Formula  System  Theory  Remark  Result
a-InGaZnO₄ cooled at a rate of 3 × 10¹² K/s  O atom (bonded to 2 Ga and 1 Zn; 3.23 Å from the defect) at an O vacancy (charge +2; the missing O was bonded to 1 In, 1 Ga and 2 Zn; nearest metals Zn at 2.2 Å, In at 2.5 Å, Ga at 2.7 Å, Zn at 3.0 Å and In at 3.5 Å)  r2SCAN meta-GGA  such values missed their lab check; a learned potential made the glass; includes a lasting rearrangement of the glass  C_Q (e²qQ/h) of ¹⁷O -4.69 MHz; asymmetry parameter η of the electric field gradient tensor 0.76
a-InGaZnO (In:Ga:Zn = 10:1:1)  O atom (bonded to 4 In; 3.56 Å from the defect) at an O vacancy holding one H (charge +1; as H on metal; the missing O was bonded to 4 In; nearest metals In at 2.2 Å, In at 2.2 Å, In at 2.5 Å, In at 3.1 Å and Zn at 3.4 Å)  HSE06 on r2SCAN geometries  such values missed their lab check; a learned potential made the glass; the sign means little, as η is near 1  C_Q (e²qQ/h) of ¹⁷O 2.26 MHz
a-InGaZnO (In:Ga:Zn = 2:1:1)  O atom (bonded to 3 In and 1 Ga at 1.87 to 2.36 Å), melt-quench model no. 7, without defects  r2SCAN with semicore states  such values missed their lab check; a learned potential made the glass  C_Q (e²qQ/h) of ¹⁷O 3.75 MHz
a-InGaZnO (In:Ga:Zn = 1:3:2)  O atom (bonded to 1 In, 1 Ga and 1 Zn at 1.86 to 2.03 Å), melt-quench model no. 1, without defects  r2SCAN with semicore states  such values missed their lab check; a learned potential made the glass  C_Q (e²qQ/h) of ¹⁷O 5.90 MHz
a-GaZnO (Ga:Zn = 1:5)  O atom (neighbours Zn at 1.92 Å (which has 4 O), Zn at 1.95 Å (4 O), Zn at 1.96 Å (4 O), Zn at 2.10 Å (3 O); 2.55 Å from the defect) at interstitial H (charge -1; as H on metal; nearest metals Zn at 1.7 Å, Zn at 2.0 Å, Zn at 2.2 Å, Zn at 3.0 Å and Ga at 3.2 Å)  LAK on r2SCAN geometries  such values missed their lab check; a learned potential made the glass; usually not the lowest form at this charge  C_Q (e²qQ/h) of ¹⁷O -2.29 MHz; asymmetry parameter η of the electric field gradient tensor 0.83
a-InZnO (In:Zn = 1:1)  O atom (bonded to 4 Zn at 1.89 to 2.00 Å), melt-quench model no. 1, without defects  r2SCAN meta-GGA  such values missed their lab check; a learned potential made the glass  C_Q (e²qQ/h) of ¹⁷O 0.94 MHz; asymmetry parameter η of the electric field gradient tensor 0.50
amorphous In-Ga-Zn oxide (In:Ga:Zn = 3:1:2)  O atom (bonded to 3 In and 1 Zn at 1.98 to 2.59 Å), defect-free, quenched sample 2  HSE06 on r2SCAN geometries  such values missed their lab check; a learned potential made the glass  C_Q (e²qQ/h) of ¹⁷O 1.75 MHz
amorphous Ga2O3  O atom (bonded to 3 Ga; 2.02 Å from the defect) at an O vacancy holding one H (charge +1; as H on metal; the missing O was bonded to 3 Ga; nearest metals Ga at 1.7 Å, Ga at 1.9 Å, Ga at 2.1 Å, Ga at 3.3 Å and Ga at 3.4 Å)  LAK on r2SCAN geometries  such values missed their lab check; a learned potential made the glass  C_Q (e²qQ/h) of ¹⁷O 5.54 MHz
a-InGaZnO (In:Ga:Zn = 4:1:1)  O atom (bonded to 1 In, 1 Ga and 1 Zn at 1.89 to 2.09 Å), melt-quench model no. 1, without defects  LAK on r2SCAN geometries  such values missed their lab check; a learned potential made the glass  C_Q (e²qQ/h) of ¹⁷O 4.20 MHz
a-InGaZnO (In:Ga:Zn = 1:1:4)  O atom (bonded to 1 Ga and 3 Zn; 2.92 Å from the defect) at an O vacancy (charge 0; the missing O was bonded to 2 Ga and 1 Zn; nearest metals Ga at 1.4 Å, Ga at 1.6 Å, Zn at 1.7 Å, Ga at 3.1 Å and Ga at 3.5 Å)  HSE06 on r2SCAN geometries  such values missed their lab check; a learned potential made the glass  C_Q (e²qQ/h) of ¹⁷O -2.70 MHz
a-InGaZnO (In:Ga:Zn = 2:1:3)  O atom (bonded to 1 In, 1 Ga and 2 Zn at 1.84 to 2.19 Å) (the lower in coupling of 2 such), melt-quench model no. 2, without defects  r2SCAN meta-GGA  such values missed their lab check; a learned potential made the glass  C_Q (e²qQ/h) of ¹⁷O -1.46 MHz; asymmetry parameter η of the electric field gradient tensor 0.77
a-InGaZnO (In:Ga:Zn = 1:1:2)  O atom (bonded to 1 Ga and 2 Zn; 3.32 Å from the defect) at an O vacancy (charge +2; the missing O was bonded to 1 Ga and 2 Zn; nearest metals Zn at 2.4 Å, Zn at 2.5 Å, Ga at 3.0 Å, Zn at 3.6 Å and Zn at 3.6 Å)  HSE06 on r2SCAN geometries  such values missed their lab check; a learned potential made the glass  C_Q (e²qQ/h) of ¹⁷O 5.90 MHz
a-InGaZnO (In:Ga:Zn = 5:1:3)  O atom (bonded to 3 In and 1 Zn; 2.61 Å from the defect) at an O vacancy (charge +2; the missing O was bonded to 2 In, 1 Ga and 1 Zn; nearest metals In at 2.3 Å, In at 2.3 Å, Zn at 2.5 Å, Ga at 2.9 Å and In at 3.3 Å)  HSE06 on r2SCAN geometries  such values missed their lab check; a learned potential made the glass; the structure isn't a minimum in HSE06; includes a lasting rearrangement of the glass  C_Q (e²qQ/h) of ¹⁷O -3.24 MHz
a-InGaZnO (In:Ga:Zn = 2:3:1)  O atom (bonded to 1 In, 1 Ga and 1 Zn at 1.85 to 2.07 Å), melt-quench model no. 2, without defects  LAK on r2SCAN geometries  such values missed their lab check; a learned potential made the glass  C_Q (e²qQ/h) of ¹⁷O 6.10 MHz
a-InGaZnO (In:Ga:Zn = 1:2:1)  O atom (bonded to 1 In, 2 Ga and 1 Zn; 3.94 Å from the defect) at interstitial H (charge -1; as a hydroxyl; nearest metals Zn at 2.5 Å, Zn at 2.5 Å, Zn at 2.5 Å, Ga at 3.2 Å and Ga at 3.2 Å)  HSE06 on r2SCAN geometries  such values missed their lab check; a learned potential made the glass; metals trap two of the electrons, and in HSE06 such forms are almost never as stable as charge +1; includes a lasting rearrangement of the glass  C_Q (e²qQ/h) of ¹⁷O 2.67 MHz
a-GaZnO (Ga:Zn = 2:1)  O atom (bonded to 2 Ga and 1 Zn; 3.46 Å from the defect) at an O vacancy (charge 0; the missing O was bonded to 3 Ga; nearest metals Ga at 1.4 Å, Ga at 1.6 Å, Ga at 2.3 Å, Zn at 3.2 Å and Ga at 3.3 Å)  HSE06 on r2SCAN geometries  such values missed their lab check; a learned potential made the glass  C_Q (e²qQ/h) of ¹⁷O 4.25 MHz